{"compound": "tetragonal WRu", "space_group": "P42/mmc", "method": "HSE", "density of states within about 0.2 eV of the Fermi energy [states/eV per atom]": 0.736}